Computed values

When the reactant complex of the gas-phase protolysis Ir(Me-amd)(CO)2 + HI → IrI(CO)2 + HMe-amd (singlet; HMe-amd: N,N'-dimethylacetamidine, Me-amd: N,N'-dimethylacetamidinate) is calculated with ωB97X-D3(BJ), the r_H–N (bond formed during the reaction) is 2.76 Å and the bond order (Mayer) of the H–N bond formed on going from reactants to products is 0.00. When the band of the Hf-O stretch of OH bonded to Hf (one mode per cell) at the reacting site before the step O-H* + O-MoO2Cl* → (O)2MoO2* + HCl (earlier: MoO2Cl2 binds at O-H and loses Cl as HCl) on (-111) facet of monoclinic HfO2 hydroxylated to 2.3 terminal and 2.3 bridging OH sites per nm² (supercell cross-section 1.3 nm²) is calculated with GGA-PBEsol (remark: such values missed their lab check in r2SCAN+rVV10; other bonds also changed, which the equation doesn't show), the ω_harm is 516 cm⁻¹. We ran transition-state theory on ωB97M(2)//PBE0-D3(BJ) on the gas-phase reaction Ir(iPr-amd)3 + H2O → Ir(OH)(iPr-amd)2 + HiPr-amd (iPr-amd: N,N'-diisopropylacetamidinato) (remark: not checked against measurements; the saddle lies below the separated products; the barrier from the reactants' complex may be much higher) and found that its log10(k_obs/s⁻¹) under pseudo-first-order conditions, 100 Pa co-reactant, 200 °C is -7.6, its log10(k_obs/s⁻¹) under pseudo-first-order conditions, 100 Pa co-reactant, 300 °C is -5.8 and its log10(k_obs/s⁻¹) under pseudo-first-order conditions, 100 Pa co-reactant, 400 °C is -4.5. We ran HSE on a Ga vacancy near the interface of HfO2 on GaN(0001) (6.1 Å into the GaN from interface 1, the Ga face, (0001), of GaN against HfO2, at a site bonded to 4 N) (remark: one site in one model) and found that its total spin magnetization in charge state 0 is 3 Bohr magnetons, its d(N–N), shortest across the vacancy in the 0 charge state is 3.31 Å and its max. Hirshfeld spin per atom (N, q = 0) is 0.72 Bohr magnetons. When the gas-phase addition WOF4 + SiCl(CH3)3 → W(Si(CH3)3(O))ClF4 is calculated with PBE0-D3(BJ)//ωB97X-D3(BJ) (remark: not checked against measurements), the singlet TS enthalpy relative to isolated reactants (T = 298 K) is 79.0 kJ/mol. We ran HSE06 at r2SCAN's lattice on a complex of Sc on the Ga site and Be at an interstitial site in alpha-GaN (charge +2, Cs symmetry, local vibrational mode: the 2nd highest of 7) and found that its harmonic vibrational wavenumber is 840 cm⁻¹. We ran r2SCAN+rVV10 on the band of the antisymmetric Si-Cl stretch of Cl bonded to Si (3 modes per cell) at the reacting site before the step O-Si(SiCl3)Cl2* + H2O → O-Si(SiCl3)Cl(OH)* + HCl (earlier: Si2Cl6 binds at O-H and loses Cl as HCl; SiCl3 = trichlorosilyl) on amorphous InGaZnO4 surface with 6.9 OH groups per nm² (supercell cross-section 1.2 nm²) (remark: such values missed their lab check in r2SCAN+rVV10; one small patch, and a learned potential made the glass) and found that its ω_harm (lowest mode of the band) is 548 cm⁻¹, its harmonic wave number of the uppermost mode in the band is 579 cm⁻¹, its ν̃_harm (E ⊥ surface) is 572 cm⁻¹ and its IR frequency in the harmonic approximation, with the E-field along the surface is 567 cm⁻¹. We ran r2SCAN+rVV10 on rescaled rev-vdW-DF2 geometries on Zr in place of one Al atom in the top plane of the Al(111) surface (remark: the same calculation in rev-vdW-DF2 missed its lab check on pure metals) and found that its substitution energy E_sub (Zr on the Al site, elemental solid reference states) is -0.94 eV and its E_seg (vs. equivalent site 4.7 Å deep, negative when this site is preferred) is 0.41 eV. When SiHCl2 on Si-terminated tetragonal WSi2(112) with 14.5 preadsorbed F atoms per nm² (cell cross-section 1.24 nm^2) is calculated with RPBE//rev-vdW-DF2 (remark: the same calculation in rev-vdW-DF2 missed its lab check on clean surfaces; the surface itself rearranges; the layer rearranges into a higher form than its reference, and a lower one may exist; the layer has a lower arrangement that the search missed; may include a further rebuilding of the surface), the E_form (ref. HCl(g), SiH4(g), H2(g)) is -0.39 eV. When an O atom (bonded to 2 In, 1 Ga and 1 Zn; 2.64 Å from the defect) at an O vacancy (charge +2; the missing O was bonded to 1 In and 2 Ga; nearest metals In at 2.3 Å, Ga at 2.3 Å, Ga at 2.4 Å, In at 2.9 Å and In at 3.4 Å) in amorphous oxide with a metal composition of In:Ga:Zn = 3:2:1 is calculated with LAK on r2SCAN geometries (remark: such values missed their lab check; a learned potential made the glass; includes a lasting rearrangement of the glass), the ¹⁷O NMR quadrupolar coupling parameter C_Q is -3.16 MHz. We ran RPBE ΔSCF on r2SCAN+rVV10 geometries on a surface Rh atom (bonded to 9 Rh, and to Co of the adsorbate; level with the adsorbate-free surface's top heavy atom) beside intact adsorbed CoCp2 on pristine Rh(111) (at a coverage of 1.01/nm²) (remark: its lab check passed, but had no case like this; partly dissociated, with a bond stretched by over 18%; includes a rearrangement of the slab) and found that its Rh 3d5/2 BE (vs. EF, one-point calibration to experiment) is 306.96 eV and its Rh 3d5/2 binding energy shift relative to the substrate peak is -0.26 eV. We ran r2SCAN+rVV10//rev-vdW-DF2 on the reaction Ru(tmm)(CO)3* + O* → Ru(CO)3* + CH2C(CH2)CH2O* on Ru(10-15) precovered with 8.9 O per nm² (1.69 nm² cell, tmm: trimethylenemethane) (remark: the same calculation in rev-vdW-DF2 missed its lab check on clean surfaces' barriers; the layer rearranges into a higher form than its reference, and a lower one may exist; an adsorbed state may be short-lived; the layer rearranges into a lower form than its reference; the layer has a lower arrangement that the search missed; the barrier may be far too high, as the path may not begin at the reactant's lowest pose; the search may have missed a lower arrangement of the layer; the barrier may be too low, as DFT didn't follow the whole path; DFT didn't follow the whole path) and found that its activation barrier with respect to the separately adsorbed reactants is 2.37 eV. When layered hexagonal Al0.75Sc0.25N alloyed with Mg and Ti (8.33% and 8.33% of the cation sublattice, respectively), flat layers imposed (stress-free, Al28Sc12Ti4Mg4N48 SQS supercell, one configuration) is calculated with GGA-PBEsol (remark: not checked against measurements), the energy above the wurtzite phase is 13.8 meV per formula unit. When an Al atom (bonded to C, and to 3 Mo of the surface) of intact adsorbed AlHMe2 on pristine Mo(110) (at a coverage of 0.89/nm²) is calculated with r2SCAN ΔSCF on r2SCAN+rVV10 geometries (remark: not checked against measurements; partly dissociated, with a bond stretched by over 18%; at best metastable, as a reacted form is lower), the core-level Al 2p3/2 binding-energy shift (relative to Al bonded to H and 2 C in gaseous AlHMe2, after adding the adsorbate-free surface's work function) is -2.59 eV, the initial-state part of the Al 2p3/2 shift (relative to Al bonded to H and 2 C in gaseous AlHMe2, after adding the adsorbate-free surface's work function) is 0.83 eV and the final-state (screening) part of the Al 2p3/2 shift (relative to Al bonded to H and 2 C in gaseous AlHMe2, after adding the adsorbate-free surface's work function) is -3.42 eV. We ran optB86b-vdW on r2SCAN geometries on Co on the Si site in NbSi2 (#180) (remark: not checked against measurements) and found that its solution energy of Co relative to bulk Co and bulk Si is 1.39 eV. We ran r2SCAN+rVV10//rev-vdW-DF2 on the reaction cyclo[CH2CH2CH2CHCH]* → cyclo[CH2CH2CHCHCH]* + H* on Si-terminated HfSi(210) (axes b < c < a) (remark: not checked against measurements) and found that its ΔE of reaction with adsorbates at infinite separation is 0.53 eV. We ran HSE06 ΔSCF on a Hf atom (bonded to 6 O at 2.02 to 2.32 Å and 2 F at 2.14 to 2.50 Å; bonded to the added F; 0.2 Å into the amorphous HfO2 from the interface) at an O vacancy with added 2 F (charge 0; 0.2 Å into the amorphous HfO2 from the interface) in a stack of amorphous HfO2 on amorphous InGa3Zn2O8 (remark: atoms' shifts narrowly missed their lab check; one small model of the interface; includes a wider rearrangement of the stack; a lower structure may be missing; the frozen core made Hf's shifts 21% too large in test molecules) and found that its ΔBE(Hf 4f) vs. the interior mean of defect-free amorphous HfO2 is 0.00 eV. When gaseous VCp(OH)⁺ (triplet, cation of: (cyclopentadienyl)(hydroxo)vanadium) is calculated with ωB97X-D3(BJ), the zero-point energy is 2.660 eV. We ran PBEsol at r2SCAN's lattice on interstitial H next to interstitial H in ZrSiO4 (I41/amd) (charge 0, C2 symmetry) and found that its bond length r(H–H) in the defect center is 0.761 Å. We ran rev-vdW-DF2 on gaseous Ti2(dmap)2(OiPr)6 (from the crystal with space group P-1, 2 formula units per primitive cell, hypothetical packing copied from the Zr analogue, an ordered model of a disordered crystal) and found that its net dipole moment is 2.79 D, its average Ti-O bond distance is 1.980 Å, its average Ti-N bond distance is 3.131 Å and its mean bridged titanium–titanium distance is 2.987 Å. We ran G0W0@ωB97X-D3(BJ)//ωB97X-D3(BJ) on gaseous 4-ClC6H4NH2 (name: 4-chloroaniline) and found that its electron binding energy of occupied level 13, numbered downward from the highest with degenerate levels taken together is 17.5 eV, its electron binding energy of occupied level 14, numbered downward from the highest with degenerate levels taken together is 17.6 eV and its electron binding energy of occupied level 15, numbered downward from the highest with degenerate levels taken together is 19.5 eV. We ran r²SCAN on a suspended (110)-oriented film, 0.64 nm in thickness, of Nb3Al (#223) (7 atomic planes, both surfaces ending in Nb 0.92 Å above the adjacent Al plane as cut) and found that its DOS at EF is 0.795 states/(eV atom). When the elementary step SiH4(ads) + Br(ads) → SiH3(ads) + HBr(ads) on the Si-terminated (110) surface of Mo5Si3 is calculated with rev-vdW-DF2, the dTS(Si-H), breaking bond is 2.05 Å, the forming H-Br bond distance at the TS is 1.67 Å, the ν_imag of the transition state (magnitude, slab frozen) is 619 cm⁻¹, the Q_ads^TS (Bader, net) is -0.45 e and the ΔE_ZPE‡ for the forward reaction is -0.11 eV. When an O atom (neighbours In at 2.08 Å (which has 6 O), In at 2.11 Å (6 O), In at 2.14 Å (5 O), In at 2.32 Å (6 O)) in a-InGaO (In:Ga = 2:1) (undefected host, quenched structure no. 2, broadening width 1 eV, energies corrected to reproduce the experimental peak in ZnO) is calculated with r2SCAN with a full core hole (remark: such values missed their lab check; a learned potential made the glass), the O K-edge absorption onset at a cross section of 0.25 Mb is 531.92 eV, the centre of gravity of the oxygen K-edge X-ray absorption spectrum over 528–548 eV is 538.52 eV, the O K-edge NEXAFS peak position (1st of 3) is 533.3 eV, the absorption peak position E_peak at the O K edge (peak 2 of 3) is 535.9 eV and the O K-edge XANES peak position (peak 3 of 3) is 540.1 eV. When Al/P-codoped HfO2 in the antipolar Pbca phase, 6.25 cation% Al and 6.25 cation% P (stress-free, Hf28Al2P2O64 SQS supercell, one configuration) is calculated with r²SCAN (remark: not checked against measurements), the ΔE vs. monoclinic (P2_1/c) is 105.9 meV per formula unit. We ran r2SCAN with HSE06 band edges on Pb on the Nb site in B-Nb2O5 (#15) (remark: spin-orbit coupling matters here, and is left out; the host's gap is unsure; this method missed its lab check) and found that its ε(-1/-3) − Ev is 3.19 eV and its Ec − ε(-1/-3) is 0.87 eV. When an O atom (bonded to 3 In; 3.97 Å from the defect) at interstitial H (charge +1; as a hydroxyl; nearest metals Zn at 2.4 Å, In at 2.6 Å, In at 2.7 Å, In at 3.0 Å and In at 3.1 Å) in amorphous In-Zn oxide (In:Zn = 5:1) is calculated with r²SCAN (remark: such values missed their lab check; a learned potential made the glass), the ¹⁷O NMR quadrupolar coupling parameter C_Q is -5.02 MHz and the EFG tensor asymmetry is 0.82. When SiH2Cl2 adsorbate on Ge(111) with a complete Ge–Cl termination layer (undissociated, 0.80 molecules/nm²) is calculated with ωB97M-V//r2SCAN+rVV10 (remark: not checked against measurements), the ΔE_ads (negative means binding) is -0.27 eV. When the elementary step SiH4* → SiH3* + H* on the Co/Si-terminated CoSi(100) surface precovered by 0.6 iPr-dad nm⁻² (1.56 nm² cell, iPr-dad: 1,4-diisopropyl-1,4-diazabutadiene) is calculated with optB88-vdW//rev-vdW-DF2 (remark: the same calculation in rev-vdW-DF2 missed its lab check on clean surfaces' barriers; the saddle has no imaginary mode on a rigid slab; the saddle is mainly another motion than the bond's breaking; the clean surface's value is doubtful; the clean surface's cell may differ in width), the ΔETS relative to the clean surface (gas-phase reference for both) is -0.13 eV. We ran B3LYP-D4/C-PCM on the intermediate in the aqueous cleavage of the Si-O bond of Si(OH)2-O in the ring Si(OH)2O(SiH2O)3 (a cluster model of SiO2) by HF with H3PO4 (3 further explicit waters, etchant at 1 mol/L, its parts already together, associative path; at this point: adduct) and found that its d(Si–O) for the bond to the leaving group is 1.780 Å, its Si–F distance to the incoming group is 1.746 Å and its new bond–leaving group bond angle is 176 degrees. We ran LAK + Landauer transport on the B-doped Σ5 (310)[001] symmetric tilt grain boundary in bcc W (interstitial segregant, 1.26 atoms/nm² of boundary) (remark: the same calculation in r2SCAN missed its lab check on pure metals' clean boundaries; may not be converged) and found that its solute contribution to the specific grain boundary resistance is -0.010 fΩ m², its ASR (area-specific resistance) is 1.27 fΩ m², its average electron reflection coefficient is 49.3 % and its Landauer conductance per unit area is 0.3875 ×10¹⁵ S/m². We ran harmonic transition-state theory on RPBE//rev-vdW-DF2 on *SiCl3N(C(CH3)(NCH3))(CH3) → *Me-amd + *SiCl3 on CoSi2(110) (Co/Si-term.) (Me-amd: N,N'-dimethylacetamidinate) (remark: the saddle is mainly another motion than the bond's breaking) and found that its log10 of the reverse rate constant in s⁻¹ at 300 °C, per site at unit coverages is -12.6 and its log10 of the reaction probability per incident gas molecule at 300 °C is -26.6.